Simulation summary

At the r2SCAN ΔSCF on r2SCAN+rVV10 geometries level, a surface Zr atom (bonded to 6 O, and to Cl of the adsorbate; 1.6 Å below the adsorbate-free surface's top heavy atom) beside reacted SOCl2 (split into OS (on O and Zr), HCl (with H from the slab, on Zr) and Cl (on Zr)) on hydroxylated monoclinic ZrO2(-111), with 4.5 bridging OH per nm² (coverage 0.75 per nm²) (remark: its lab check passed, but had no case like this; its calibration, in a metal, may not carry over; other products may be lower; less sure for a transition metal in a compound) shows a Zr 3d5/2 core-level binding energy (CLBE, from the surface's pre-adsorption vacuum level, aligned to one measured peak) of 185.87 eV.